First-principles data

Q: What does r2SCAN meta-GGA give for F on O's site next to Mg on Si's site in alpha-quartz SiO2 in P3221 (charge -1, atom: O with 1 Si at 1.56 Å and 1 Mg at 1.86 Å, 1.9 Å from the defect)?
A: The ground-state Bader charge of O is -1.58 e and the shift in the QTAIM atomic charge of O from its value in the defect-free crystal is 0.04 e.